| crystal | system | method | remark | result |
|---|---|---|---|---|
| tungsten solute at the Σ9 (114)[11̄0] coincidence-site-lattice symmetric tilt boundary in bcc molybdenum | substitutional at the most open Mo site, one solute per 0.84 nm² | r2SCAN meta-GGA | this method missed its lab check | ΔE_seg (bulk Mo substitutional reference, negative = exothermic segregation) 0.19 eV |
| Co at the Mo(110)/TiN(111) coincidence interface with Ti-terminated TiN | areal solute density 1/0.98 nm⁻², commensurate 14:13 surface cells, θ = 0.8°, ε(TiN) = 0.2%, -2.7% | RPBE | not checked against measurements; an idealized interface, with no sites tried inside the TiN | energy change on moving the solute from a substitutional site in bulk Mo to the most stable segregation site -0.34 eV |